[r²SCAN+rVV10] bare θ-TaN(0001), ending in Ta, surface Ta atom (bonded to 3 N, and to 2 F of the adsorbate; 0.1 Å above the adsorbate-free surface's top heavy atom) beside reacted MoF6 (split into F4Mo (on Ta) and 2 × F (on Ta)), coverage 1.12 per nm² (remark: the surface is metastable, as it has a lower form; other products may be lower): shortest bond length Ta-N = 2.24 Å, longest bond length Ta-N = 2.28 Å, shortest bond length Ta-F (to the adsorbate) = 2.09 Å, longest bond length Ta-F (to the adsorbate) = 2.34 Å